DFT (r2SCAN) predicts that an In atom (bonded to 5 O; 3.53 Å from the defect) at interstitial H (charge +1; as a hydroxyl; nearest metals Zn at 2.2 Å, Zn at 2.4 Å, In at 2.5 Å, Ga at 2.7 Å and Ga at 2.8 Å) in InGaZnO$_{4}$ in the amorphous phase (remark: such values missed their lab check, which had only other elements; a learned potential made the glass) has a C_Q (e²qQ/h) of ¹¹⁵In of -269 MHz and a η$_{Q}$ of 0.70.